Computed values

Within GGA-PBEsol, altaite (PbTe) is found to have a longitudinal speed of sound in a polycrystal of 3.124 km/s, a transverse speed of sound in a polycrystal of 1.806 km/s and an elastic Debye temperature of 185.3 K. As measured, it has a longitudinal speed of sound of 2900 m/s (NaCl type), a transverse speed of sound of 1610 m/s (rock-salt, ultrasonic) and a Debye temperature of 130 K (rock salt, 300 K).